First-principles data

crystal	symmetry	case	method	result
Au2Cu3Zn2	C2/m, No. 12	-	r2SCAN meta-GGA	V_zz(Zn) 3.36 ×10²¹ V/m²; asymmetry parameter η of the Zn EFG tensor 0.56; Zn NQCC (absolute value) 9.91 MHz; highest nuclear quadrupole resonance frequency of zinc 2.82 MHz
CrIrRh4	Cmmm, No. 65	193Ir Mössbauer effect	r2SCAN meta-GGA	isomeric shift of iridium referred to Ir metal 1.08 mm/s